Calculated properties

| Crystal | Space group | System | Method | Result |
|---|---|---|---|---|
| Ag2Al2Te3S | No. 5 | (001) face | r2SCAN+rVV10 | surface energy σ 0.48 J/m² |
| CdAlSbTe | No. 160 | - | DFT-HSE06 | theoretical energy band gap 1.62 eV |
| Ruddlesden–Popper Ba3Sn2O7 | - | - | AFQMC on the volume (with the RPA's size correction) | equilibrium volume V_0 from auxiliary-field QMC 15.29 Å³ per atom; ΔV/V (AFQMC − DFT) -1.1 %; B_0 (AFQMC) 122 GPa |
| Rb2TeSe4 | No. 12 | - | r2SCAN+rVV10 | volume 32.0 Å³ per atom |
| LaRhGe | No. 62 | - | DFT-r2SCAN | bulk elastic modulus 100 GPa |
| NiAs-type ScTe | P63/mmc | - | DFT-PBEsol | elastic shear modulus 38 GPa; Young's modulus E 96 GPa |
| Co2Sc2O3Se2 | Immm | - | r2SCAN+U | bulk elastic modulus 111 GPa |
| ScMn2B2 | No. 139 | (116) face | DFT-r2SCAN | surface energy σ 2.64 J/m² |
| MgZnTi2O6 | R3 | (0001) surface | DFT-r2SCAN | surface energy σ 0.99 J/m² |
| Ba2CaB6O12 | No. 148 | - | r2SCAN+rVV10 | calculated density 3.72 g/cm3; ΔE vs. competing phases 8 meV atom⁻¹; E_coh 6.70 eV atom⁻¹ |
| FeBe3 | No. 221 | - | DFT-r2SCAN | magnetic moment per atom 0.43 Bohr magnetons per atom |
| ScZrFe4 | No. 216 | - | DFT-r2SCAN | bulk elastic modulus 131 GPa |
| zinc-blende GeSi | - | - | r2SCAN+rVV10 | bulk elastic modulus 86 GPa |
| Sc4Ru7Ge6 | No. 229 | (211) face | DFT (LDA) | surface energy σ 2.02 J/m² |
| CsSi2O4(OH) | No. 12 | - | DFT-r2SCAN | volume 16.1 Å³ per atom |
| Mg3SbN | No. 221 | - | DFT-r2SCAN | volume 16.4 Å³ per atom |
| Nb21S8 | No. 87 | - | DFT-r2SCAN | calculated density 7.67 g/cm3; ΔE vs. competing phases 7 meV atom⁻¹; E_coh 6.14 eV atom⁻¹; DOS at E_F 0.57 per eV per atom |
| (NH4)2(H3PO4)(SO4) | No. 7 | - | diffusion Monte Carlo on cohesion (with LDA's fixed nodes, against r2SCAN+rVV10) | DMC correction to the cohesive energy -0.04 eV atom⁻¹ |
| InAl2P3 | No. 44 | - | DFT-r2SCAN | ε_∞ (r2SCAN) 7.99 |
| Mn2FeAl | No. 44 | - | DFT-r2SCAN | bulk elastic modulus 105 GPa |
| LiLa2OsO6 | No. 14 | - | DFT-r2SCAN | ΔH_f -2.72 eV atom⁻¹ |
| FePt5 | Cmmm | (151) surface | DFT-r2SCAN | surface energy σ 2.03 J/m² |
| Fe5Ga2Si | C2/m | - | DFT-r2SCAN | bulk elastic modulus 151 GPa |
| OsSbS | No. 14 | - | r2SCAN+rVV10 | magnetic moment per atom 0.00 Bohr magnetons per atom |